DFT results

orthorhombic AlB<sub>7</sub>N<sub>8</sub> (Fmm2), at a pressure of 1 GPa by r²SCAN+D3(BJ) => maximum first-shell bond length around aluminum 1.649 Å, relative volume variation -2.531 %
Sc3Al2N5 (C2/m), -3% biaxial strain in the (100) plane by DFT (PBEsol) => maximum first-shell bond length around aluminum 2.148 Å, lattice strain Δd/d<sub>0</sub> of the (100) planes 1.673 %
orthorhombic Al<sub>3</sub>InAs<sub>4</sub> (Amm2), (010) plane strained biaxially by -1% by DFT (PBEsol) => maximum first-shell bond length around aluminum 2.492 Å, lattice strain Δd/d<sub>0</sub> of the (010) planes 0.693 %
orthorhombic AlCo<sub>2</sub>Ir (Immm) by DFT (PBEsol) => maximum first-shell bond length around aluminum 2.490 Å
monoclinic Al<sub>3</sub>La<sub>3</sub>N<sub>2</sub>O<sub>6</sub> (Cm), +2.4% axial strain in the [001] direction by DFT (PBEsol) => maximum first-shell bond length around aluminum 1.928 Å, mean transverse strain ε<sub>trans</sub> -0.680 %
monoclinic Al<sub>2</sub>Ni<sub>3</sub>Ti<sub>3</sub> (Pm), (001) plane strained biaxially by +2% by DFT (PBEsol) => maximum first-shell bond length around aluminum 3.113 Å, lattice strain Δd/d<sub>0</sub> of the (001) planes -2.184 %
InGaAl4N6 (Cm), -1.5% uniaxial strain along [100] by DFT (PBEsol) => maximum first-shell bond length around aluminum 1.956 Å, mean transverse strain ε<sub>trans</sub> 0.396 %
TiTaAl2 (Amm2), +2% biaxial strain in the (010) plane by DFT (PBEsol) => maximum first-shell bond length around aluminum 2.915 Å, lattice strain Δd/d<sub>0</sub> of the (010) planes -0.902 %